First-principles data

When cyclo[C(C(C)(CH$_2$))CH(O)CHC(C)CHCH](ads) → cyclo[C(C(C)(CH$_2$))CH(O)CC(C)CHCH](ads) + H(ads) on Ru(0001) is calculated with RPBE//rev-vdW-DF2, the activation barrier from the adsorbed reactant is 1.49 eV.
We ran r²SCAN+rVV10//rev-vdW-DF2 on the reaction Mo((CH3)3CN)2(N(CH3)2)2* → Mo((CH3)3CN)2(CH3NCH2)(N(CH3)2)* + H* on Mo(110) precovered with 2.3 (CH3)3CN per nm² (1.75 nm² cell) (remark: the same calculation in rev-vdW-DF2 missed its lab check on clean surfaces' barriers) and found that its activation barrier from the adsorbed reactant is 0.39 eV, its energy of the transition state relative to the gas-phase reactant is -1.79 eV and its energy of the transition state less that on the clean surface, both relative to the gas is 3.04 eV.
When loss of one I atom from adsorbed SiBr$_2$I to the surface, forming SiBr$_2$* and I*, on Si-terminated NbSi$_2$(10$\bar{1}$2) is calculated with r²SCAN+rVV10//rev-vdW-DF2 (remark: the same calculation in rev-vdW-DF2 missed its lab check), the activation barrier from the adsorbed reactant is 0.06 eV.
When CC(O)CHC(C)O(ads) → CHC(C)O(ads) + CCO(ads) on Rh(211) is calculated with r²SCAN+rVV10//rev-vdW-DF2 (remark: the same calculation in rev-vdW-DF2 missed its lab check; the slab's lower magnetic state isn't used), the activation barrier from the adsorbed reactant is 1.60 eV.
We ran rev-vdW-DF2 on CCO* → CO* + C* on Ir(111) (remark: this method missed its lab check) and found that its activation barrier from the adsorbed reactant is 0.49 eV.
We ran RPBE//rev-vdW-DF2 on the reaction Mo((CH3)3CNH)(NH)* → Mo((CH3)3CNH2)N* on Mo/N-terminated β-Mo2N(001) and found that its activation barrier from the adsorbed reactant is 1.69 eV.